Calculated properties

- NbSiC2 (space group P63mc): DFT (r2SCAN) ρ_calc 4.901 g cm⁻³, avg. NN distance rNN 1.964 Å, unit-cell parameter a 3.226 Å, length of lattice vector c 21.80 Å, mean distance d_avg of the 4 nearest atoms from the Nb site 2.072 Å
- cubic SrF2, biaxial ε∥ = -1%, (110) plane: DFT (PBEsol) ρ_calc 4.399 g cm⁻³, avg. NN distance rNN 2.478 Å, shortest center-to-vertex distance in the F coordination polyhedron 2.478 Å, longest F–neighbour distance in the first coordination sphere 2.498 Å, strain perpendicular to the (110) plane 0.874 %; vs experiment: unstrained SrF2 (fluorite, Fm-3m): density = 4.24 g/cm³
- Sc3Zn (space group Pm-3m): DFT (PBEsol) ρ_calc 4.081 g cm⁻³, avg. NN distance rNN 3.065 Å, unit-cell parameter a 4.335 Å, mean distance d_avg of the 12 nearest atoms from the Sc site 3.065 Å
- BaPbHf2O6 (space group Amm2): DFT (PBE) ρ_calc 8.916 g cm⁻³
- RuPdNiSi6 (space group P3m1): DFT (PBE) ρ_calc 5.370 g cm⁻³, avg. NN distance rNN 2.401 Å, unit-cell parameter a 3.960 Å, length of lattice vector c 9.896 Å, mean distance d_avg of the 8 nearest atoms from the Pd site 2.494 Å
- TiVCo2 (space group Pmm2): DFT (PBE) ρ_calc 7.231 g cm⁻³, avg. NN distance rNN 2.500 Å, unit-cell parameter a 2.702 Å, length of lattice vector b 4.154 Å, length of lattice vector c 4.433 Å, mean distance d_avg of the 14 nearest atoms from the V site 2.711 Å
- CoPt2Al (space group R3m): DFT (PBEsol) ρ_calc 14.53 g cm⁻³, avg. NN distance rNN 2.516 Å, unit-cell parameter a 2.741 Å, length of lattice vector c 25.10 Å, mean distance d_avg of the 12 nearest atoms from the Al site 2.627 Å
- LaPt2GeSn (space group Pmm2): DFT (PBEsol) ρ_calc 11.58 g cm⁻³, avg. NN distance rNN 2.704 Å, unit-cell parameter a 4.459 Å, length of lattice vector b 4.467 Å, length of lattice vector c 10.37 Å, average first-shell bond length around the Sn site 2.628 Å
- AgNa7O4 (space group R-3m): DFT (PBE) ρ_calc 2.195 g cm⁻³, avg. NN distance rNN 2.150 Å, unit-cell parameter a 7.239 Å, length of lattice vector c 16.64 Å, mean distance d_avg of the 2 nearest atoms from the Na site 2.188 Å
- YLuPBi (space group R3m): DFT (PBE) ρ_calc 8.052 g cm⁻³, avg. NN distance rNN 2.888 Å, unit-cell parameter a 4.127 Å, length of lattice vector c 21.13 Å, mean distance d_avg of the 6 nearest atoms from the P site 2.828 Å
- Ta2NbCo9 (space group R3m): DFT (PBEsol) ρ_calc 11.84 g cm⁻³, avg. NN distance rNN 2.456 Å, unit-cell parameter a 5.089 Å, length of lattice vector c 18.49 Å, mean distance d_avg of the 12 nearest atoms from the Nb site 2.552 Å
- TiNb2CN2 (space group P-6m2): DFT (PBEsol) ρ_calc 7.212 g cm⁻³, avg. NN distance rNN 2.188 Å, unit-cell parameter a 2.949 Å, length of lattice vector c 8.365 Å, mean distance d_avg of the 6 nearest atoms from the Nb site 2.222 Å
- CdBe4S3Se2 (space group R3m): DFT (r2SCAN) ρ_calc 3.808 g cm⁻³, avg. NN distance rNN 2.186 Å, unit-cell parameter a 3.643 Å, length of lattice vector c 45.81 Å, mean distance d_avg of the 4 nearest atoms from the Be site 2.206 Å
- TaW5N6 (space group P3m1): DFT (r2SCAN) ρ_calc 13.70 g cm⁻³, avg. NN distance rNN 1.986 Å, unit-cell parameter a 2.943 Å, length of lattice vector c 19.14 Å, mean distance d_avg of the 4 nearest atoms from the W site 2.057 Å
- cubic SnTe: DFT (PBEsol) ρ_calc 6.572 g cm⁻³, avg. NN distance rNN 3.145 Å, unit-cell parameter a 6.291 Å, mean distance d_avg of the 6 nearest atoms from the Te site 3.145 Å; vs experiment: density = 6.44 g/cm³ (rock salt, 300 K), a = 6.28 Å (cubic)
- ZnSiO3 (space group Pnma): DFT (PBEsol) ρ_calc 5.623 g cm⁻³, avg. NN distance rNN 1.840 Å, unit-cell parameter a 4.927 Å, length of lattice vector b 7.021 Å, length of lattice vector c 4.830 Å, shortest Zn–X distance (X any atom) 1.995 Å; vs experiment: ZnSiO3 (amorphous): density = 3.86 g/cm³ (glass)